DFT results

When an O atom (bonded to 2 Ga and 1 Zn at 1.86 to 2.03 Å) in low-density a-InGaZnO4 (ρ = 4.75 g/cm³) (defect-free, melt-quenched sample 3) is calculated with r2SCAN with semicore states (remark: such values missed their lab check; a learned potential made the glass), the C_Q(¹⁷O) is 5.74 MHz.